Computed values

## CdPb5Se6 (C2/m)
HSE results
remark: doubtful: it includes the strain energy of another functional's geometry
excess enthalpy over a mechanical mixture of Fm-3m PbSe and Fm-3m CdSe: -3.272 meV per atom

## CdPb3Se4 (Pm-3m)
r²SCAN results
remark: doubtful: the cell and its end members may not have kept one structure
excess enthalpy over a mechanical mixture of Fm-3m PbSe and Fm-3m CdSe: 44.83 meV per atom

## Cd3PbSe4 (Pm-3m)
HSE results
remark: doubtful: the cell and its end members may not have kept one structure
excess enthalpy over a mechanical mixture of Fm-3m PbSe and Fm-3m CdSe: 47.72 meV per atom